Calculated properties

## C6H14N4O4Se2 [P-1]
r2SCAN+D3(BJ) results
volume: 10.5 Å3/atom

## SnCaC2O6 [R-3], +3% biaxial strain in the (0001) plane, other dimensions held
r2SCAN meta-GGA results
directional harmonic mean hole mass ⟨1/mh*⟩⁻¹: 2.695 m0
E_strained − E_unstrained: 12.98 meV/atom
average in-plane normal stress (+ tensile, − compressive): 5.382 GPa

## ordered Mg0.2Hg0.8Se0.4Te0.6 [I-4m2]
r2SCAN meta-GGA results
elastic stiffness constant C44: 17.75 GPa
VRH Poisson's ratio: 0.362
polycrystalline longitudinal elastic wave velocity vl: 2.947 km s⁻¹
transverse acoustic velocity vT in polycrystalline form: 1.371 km s⁻¹
θD^el: 143.6 K

## CdAuSrGe2 [I-4m2]
DFT (PBEsol) results
average DOS within approximately ±0.2 eV of the Fermi level: 0.230 states/eV per atom

## magnetite (Fe3O4) [Fd-3m], -1% uniaxial strain along [110]
DFT (PBEsol) results
magnetization M: 0.57 μB per atom
lab value: unstrained Fe3O4 (spinel, Fd-3m): saturation moment per atom 0.6 μB (from saturation magnetisation)

## Nb7Mn [I4/mmm]
DFT (PBEsol) results
volume: 16.6 Å3/atom

## Ti4Rh4Bi3As [P-43m]
SOGGA results
remark: without LO-TO splitting
top zone-centre optical mode: 263 cm-1

## In2SnSTe2 [P3m1]
HSE06 hybrid DFT results
volume: 29.3 Å3/atom